Simulation summary

thortveitite-type Mn2P2O7 in C2/m / DFT-LDA (remark: not the ground state) / largest local spin magnetic moment μ_spin 4.825 μ_B
trigonal TiNbSi in #157, Mo on the Ti site, substituted fraction x = 1/9 / r2SCAN+SOC (remark: doubtful: it includes the strain energy of another functional's geometry) / ΔE_sub 0.95 eV